DFT results

* gaseous Al(C2H5)F2: ωB97X-D3(BJ) permanent dipole moment 2.34 D
* gaseous YCl3: ωB97X-D3(BJ) permanent dipole moment 0.06 D
* gaseous Ni(SiH3)2(CO)3: ωB97X-D3(BJ) permanent dipole moment 1.45 D
* gaseous SnOBr2, name: dibromooxotin: ωB97M-V without VV10//ωB97X-D3(BJ) total dipole moment 3.09 D
* two-atom system of uncharged C and Xe in free space, lowest state found, positive when the dipole vector (− to +) points toward Xe: scalar-relativistic r2SCAN μ at 0.45 Å separation 2.59 D, μ at 0.5 Å separation 3.02 D, μ at 0.6 Å separation -1.79 D, μ at 0.7 Å separation -2.03 D, μ at 0.8 Å separation -2.11 D, μ at 0.9 Å separation -0.83 D
* gaseous PdOF, name: fluorooxopalladium: ωB97M-V without VV10//ωB97X-D3(BJ) total dipole moment 1.85 D
* gaseous MoO(OSi(NH2)3)(NH2)Br2: ωB97X-V permanent dipole moment 7.49 D
* gaseous Al(NMe2)3: PBE0-D3(BJ) permanent dipole moment 0.00 D, HOMO level -5.92 eV, theoretical H-L gap 5.60 eV, zero-point vibrational energy 648.9 kJ/mol, standard entropy S° at 298 K 486 J/(mol K), strongest infrared absorption peak, harmonic wavenumber 2967 1/cm